A surface Cu atom (bonded to H and 8 Cu, and to Ge of the adsorbate; 0.1 Å above the adsorbate-free surface's top heavy atom; one of 3 alike) beside reacted GeH4 (split into GeH3 (on Cu) and H (on Cu)) on bare Cu(100) (coverage 0.99 per nm²) was studied in RPBE ΔSCF on r2SCAN+rVV10 geometries (remark: its lab check passed, but had no case like this; other products may be lower), where its EB(Cu 2p3/2) (EF = 0, calibrated to one experimental line) equals 932.97 eV and its copper 2p3/2 core-electron binding energy shift (ΔCEBE) from the same level in the substrate equals 0.16 eV.
Within HSE06 ΔSCF on r2SCAN+rVV10 geometries, a surface Cu atom (bonded to H and 2 O; 0.6 Å below the adsorbate-free surface's top heavy atom) beside reacted SiH4 (split into SiH3 (on Cu and O) and H (on Cu)) on clean (111) surface of Cu₂O (coverage 0.81 × 10¹⁴ cm⁻²) (remark: its lab check passed, but had no case like this; another termination may be more stable; the surface is metastable, as it has a lower form; includes a rearrangement of the slab; its calibration, in a metal, may not carry over; other products may be lower; less sure for a transition metal in a compound) is found to have a Cu 2p3/2 binding energy (referenced to the vacuum level of the adsorbate-free surface, calibrated to one measured line) of 937.61 eV.